| crystal | space group | functional | remark | alloy formation enthalpy from the Cm parent compounds ScGe2SbSe5 and ScGe2SbS5 [meV atom⁻¹] |
|---|---|---|---|---|
| ScGe2SbSe4S | No. 8 | GGA-PBEsol | doubtful: the cell and its end members may not have kept one structure | 0.104 |